Compound	Symmetry	System	Functional	Remark	Result
LaNiCuGa	R3m	-	r2SCAN+rVV10	-	cell volume per atom 18.7 Å³/atom
LaRu2GeP	I4mm	+2% biaxial strain in the (001) plane	vdW-DF-C09	-	average DOS within approximately ±0.2 eV of the Fermi level 0.417 states/eV per atom; elastic strain energy 12.66 meV per atom; half-trace of the in-plane stress tensor (compression negative) 5.795 GPa
Sc2ZrN	Immm	-	SG4	-	cell volume per atom 17.8 Å³/atom
NaLi2YP2	P-3m1	-	MACE-MPA-0 (machine-learned potential)	-	bulk modulus 52 GPa
ordered In0.25Ga0.25Al0.5N	Cm	-	r²SCAN	without LO-TO splitting	ω_max(Γ) 753 cm^-1
ordered CdBe2S1.5Se1.5	P3m1	-	r²SCAN	-	frequency of the lowest Γ-point optical mode (negative values denote imaginary frequencies) 33.60 cm^-1
Zn2PbO4	Fd-3m	-	HSE06	-	theoretical band gap E_g 1.08 eV
YCo3B2	P6/mmm	at 10 GPa	PET-OMat-S (machine-learned potential)	without LO-TO splitting	ω_max(Γ) 651 cm^-1
indium tantalate	Cmmm	-	r²SCAN	-	unit-cell parameter a 6.754 angstrom; b lattice parameter 6.981 angstrom; c 3.144 angstrom; crystallographic density D_x 8.059 g/cm^3; ⟨d_NN⟩ 2.004 angstrom; minimum first-shell distance around In 2.119 angstrom
Pd2AuSn	Fm-3m	-	r2SCAN+rVV10	-	heat of formation -0.39 eV per atom
Ru2CuPtO8	Immm	-	PBEsol	-	cell volume per atom 10.3 Å³/atom
ordered Na0.5Rb0.5Au	P4/mmm	-	PET-OMAD-S (machine-learned potential)	-	cell volume per atom 26.7 Å³/atom
Cs4KCuO2Se	P4/mmm	-	LDA	doubtful	directional harmonic mean hole mass ⟨1/m_h*⟩⁻¹ 1.987 mₑ
BaSrHf3O8	Cm	-	r²SCAN	-	frequency of the lowest Γ-point optical mode (negative values denote imaginary frequencies) 85.11 cm^-1
HgZn4Se2Te3	R3m	-	HSE06	-	theoretical smallest direct gap 0.646 eV
LuO2	P-1	on the lattice of LaO2	optB88-vdW	doubtful: a control may not isolate what it is meant to, or may not be quite as described	average DOS within approximately ±0.2 eV of the Fermi level 0.363 states/eV per atom
Co8N	Fm-3m	+3% shear strain between [001] and [110]	SevenNet-0 (machine-learned potential)	-	elastic strain energy 2.292 meV per atom; τ 2.346 GPa
Sr2SbI	R-3m	-	LDA	-	cell volume per atom 36.5 Å³/atom
ordered BaSe0.25S0.5Te0.25	Pmmm	+1.5% uniaxial strain along [001], other dimensions held	r²SCAN	without LO-TO splitting	ω_max(Γ) 191 cm^-1
BiSbIn2O6	Pmn21	-	r²SCAN	-	mean electronic dielectric constant ε_∞ 5.537; long-wavelength index of refraction (isotropic average) 2.353
ordered Ba0.5Ca0.5AgTeF	P4mm	on the lattice of BaSrAg2Te2F2	AM05	-	theoretical smallest direct gap 1.150 eV
TlSb2O4Br	P4/mmm	-	r2SCAN+D4	-	cell volume per atom 16.2 Å³/atom
HfMoNb2Ge2	I4mm	-	r2SCAN+SOC	-	average DOS within approximately ±0.2 eV of the Fermi level 0.592 states/eV per atom
ordered Ge0.1Si0.9	I-4	-	MS1	-	cell volume per atom 20.4 Å³/atom
L12 zirconium trialuminide	Pm-3m	-	optB88-vdW	-	frequency of the lowest Γ-point optical mode (negative values denote imaginary frequencies) 189.0 cm^-1
WCu	P4/mmm	on the lattice of WIr	PBEsol	-	electron-phonon resistivity at 300 K 21.8 micro-ohm cm
BeZn3S4	P-43m	-	PET-OMat-S (machine-learned potential)	without LO-TO splitting	ω_max(Γ) 482 cm^-1
TaRe2MoP4	P3m1	-	mBEEF	-	cell volume per atom 14.2 Å³/atom
CsAlSe2	Ama2	on the lattice of CsAlTe2	r²SCAN	-	theoretical smallest direct gap 2.891 eV
MgLaCu2	Fm-3m	+1.2% biaxial strain in the (111) plane	r²SCAN	doubtful	elastic strain energy -0.517 meV per atom
HgS	Pmmn	on the lattice of HgSe	PBEsol	-	⟨d_NN⟩ 2.572 angstrom; avg. NN distance at the S site (4 neighbors) 2.669 angstrom
TaRu3Si2	P4/mmm	-	PET-OMat-S (machine-learned potential)	-	frequency of the lowest Γ-point optical mode (negative values denote imaginary frequencies) 48.89 cm^-1